Crystal  Space group  System  Theory  Calculated band gap [eV]  experiment
GaIn2AsSb2  P-4m2  -  AM05  0.00  -
W7Ta2  P-3m1  -  HSEsol  0.00  -
RuRhPtAl3  Amm2  -3% biaxial strain in the (001) plane  vdW-DF-cx  0.00  -
B3N2P  P3m1  -  HSE  0.67  -
LaHCl2  R3m  -  TASK  5.34  -
HgAu2SiS2Se2  C2  -  HSE  2.35  -
BiGaAlAs3  C2221  -  HSE  0.00  -
Nb3C2  P-3m1  -  r2SCAN+SOC  0.00  -
ZnMgO2  Cmmm  +0.5% equibiaxial strain in (001)  rMGGAC  2.69  Mg0.5Zn0.5O (alloy): band gap 4.5 eV (film)
GaAl2Cd3Sb3Te3  Cm  -  r2SCANh  1.50  -
ScNbRu4  F-43m  on the lattice of ScNbCo4  HSE  0.00  -
SnHgPb3S5  R3m  -  r2SCAN-L  0.57  -
CuZnYSi2  I-4m2  -  HSE  0.00  -
MoRe2S3Se2Te  Cm  -  HSE06+D3(BJ)  0.65  -
O1-nickel dioxide  -  uniaxial strain ε = -0.75% along [1-100]  DSH  2.54  -
GaHg2CuSe3S  P1  -  vdW-DF-cx  0.00  -